DFT results

Compound, Symmetry, System, Functional, Adsorption energy of H by BEEF-vdW [eV], Adsorption energy of S by BEEF-vdW [eV], Adsorption energy of H less that of S by BEEF-vdW [eV]
BiCu3Ni2 (001) surface, #129, slab: large, "BEEF-vdW, on RPBE's structures", -0.09, 0.49, -0.58